Calculated properties

## β-Si3N4(0001) (NH2: 6.0/nm², NH: 6.0/nm²), reaction N-H* + Si2H6 → N-SiH2(SiH3)* + H2 (first ligand exchange), 1.50 nm² cell
r2SCAN+rVV10 results
final length of the Si-N bond formed in the reaction: 1.71 Å